Calculated properties

Within GGA-PBEsol, Sc$_2$In$_3$AlN$_6$ [Pmm2, #25] (under 8 GPa) is found to have an atomic volume of 11.1 Å3/atom.
Within GGA-PBEsol, Zn$_5$S$_4$Se [I$\bar{4}$m2, #119] (biaxial ε$_∥$ = +1.2%, (001) plane) is found to have a theoretical E$_g$^dir of 1.800 eV.
Within GGA-PBEsol, SnGeSi$_2$O$_8$ [Pm, #6] (+2.4% [001] uniaxial strain, lateral dimensions fixed) is found to have an average electron effective mass of 0.31 m₀.
Within LDA (VWN), WC-type tantalum carbide is found to have a density of states N(E) averaged over approximately E$_F$ ± 0.2 eV of 0.804 states/eV per atom and an average Fermi velocity of 3.774 10⁵ m/s.
Within rev-vdW-DF2, B4C2Sn [R3m] is found to have a ΔH$_f$ of 0.78 eV atom⁻¹.
Pd$_3$Ga$_2$Sb$_2$ [C2/m, #12] was studied in PET-OMat-S (machine-learned potential) (remark: without LO-TO splitting), where its highest-frequency Γ mode without LO–TO splitting equals 205 cm-1.
chalcopyrite silver aluminum selenide (constrained to the AgGaSe$_2$ lattice) was studied in DFT-LDA, where its directional harmonic mean hole mass ⟨1/m$_h$*⟩⁻¹ equals 0.302 m₀.
Heusler LuCu2In [Fm-3m] (+1.5% shear strain between [110] and [001]) was studied in DFT-LDA, where its theoretical bandgap equals 0.00 eV.
Within r²SCAN, PbNi2O3 [Cmmm] (at 4 GPa) is found to have a lattice constant a of 3.710 angstrom, a cell parameter along the b axis of 11.59 angstrom, a unit cell dimension c of 3.612 angstrom, a volumetric mass density of 7.967 g/cc, a mean nearest-neighbour distance of 1.987 angstrom and a shortest Ni–X distance (X in the first shell) of 1.862 angstrom.
Within LDA (VWN), LaCuOSe [P4/nmm] (-0.5% biaxial strain in the (110) plane) is found to have an average electron effective mass of 0.56 m₀.
Within r²SCAN, Pt$_4$Co$_2$Ge$_3$ [Amm2, #38] is found to have a net spin moment of 0.28 Bohr magnetons per atom.
A sheet of ZrTe5 (+2.25% biaxial strain in its plane) was studied in GGA-PBE, where its mean nearest-neighbour distance equals 2.909 angstrom, its z$_{max}$ − z$_{min}$ of the atomic positions equals 5.343 angstrom, its shortest Zr–X distance (X in the first shell) equals 2.987 angstrom and its longest Zr–neighbour distance in the first coordination sphere equals 3.025 angstrom.